Calculated properties

Formula  Case  Functional  Remark  Result
bare Co(0001)  surface Co atom (bonded to 9 Co, and to Si of the adsorbate; level with the adsorbate-free surface's top heavy atom) beside reacted SiI4 (split into Si (on Co) and 4 × I (on Co)), coverage 1.19 per nm²  RPBE ΔSCF on r2SCAN+rVV10 geometries  its lab check passed, but had no case like this; its calibration, in a metal, may not carry over; other products may be lower; about the mean of a spin-split line  Co 2p3/2 binding energy (referenced to the Fermi level, calibrated to one measured line) 778.19 eV
clean CoSi₂(111) surface with Si–Co–Si trilayer termination  surface Co atom (bonded to H and 7 Si, and to C of the adsorbate; 0.4 Å below the adsorbate-free surface's top heavy atom) beside intact adsorbed NiCp2, at a coverage of 0.91/nm²  PBEsol ΔSCF on r2SCAN+rVV10 geometries  its lab check passed, but had no case like this; partly dissociated, with a bond stretched by over 18%; its calibration, in a metal, may not carry over  Co 2p3/2 binding energy (referenced to the Fermi level, calibrated to one measured line) 778.51 eV
bare, unpassivated (0001) surface of the α polymorph of Al₂O₃  Co atom (bonded to 5 C and Co) of intact adsorbed dicobalt hexacarbonyl tert-butylacetylene, at a coverage of 0.73/nm²  r2SCAN ΔSCF on r2SCAN+rVV10 geometries  its lab check passed, but had no case like this; its calibration, in a metal, may not carry over; a bond of the surface opens; less sure for a transition metal in a compound  Co 2p3/2 binding energy (referenced to the vacuum level of the adsorbate-free surface, calibrated to one measured line) 786.87 eV